When orthorhombic barium calcium oxide (BaCa₃O₄) (Cmmm) is calculated with r2SCAN meta-GGA, the E_form is -2.99 eV per atom.